DFT results

| Compound | Space group | Theory | Lattice energy U$_{L}$ [kJ/mol] |
|---|---|---|---|
| S$_{6}$O$_{18}$ | R$\bar{3}$, rhombohedral | r²SCAN+D4 | 125.9 |